Calculated properties

DFT-r2SCAN gives Ni1 O4 V1 (space group Imma, #74) (+2.4% biaxial strain in the (001) plane) a volume per atom of 10.1 Å^3/atom. DFT-r2SCAN gives C4 Ta3 Zr1 (space group C2/m, #12) (+1.6% uniaxial strain along [100]) a volume per atom of 11.7 Å^3/atom. r²SCAN+D4 predicts that La2 S1 Te2 (space group R-3m, #166) has a volume per atom of 35.9 Å^3/atom. MACE-MPA-0 (machine-learned potential) predicts that Al6 Nb1 Ti1 (space group Cmme, #67) (at 6 GPa) has a volume per atom of 14.9 Å^3/atom. DFT-PBEsol gives CoCu2Al4 (space group R-3m) a volume per atom of 13.3 Å^3/atom. DFT-PBEsol gives Ge2Sn3C3 (space group Pm) a volume per atom of 17.7 Å^3/atom. DFT-PBEsol gives B1 In3 P4 (space group Imm2, #44) a volume per atom of 22.4 Å^3/atom. DFT-PBEsol gives Sn4Ge2Se3Te3 (space group P2/m) a volume per atom of 26.9 Å^3/atom.